{"compound": "rock-salt ZnO", "space_group": "Fm-3m, No. 225", "method": "BLYP", "ΔE (vs. P42/mnm phase) [meV/atom]": 227.7}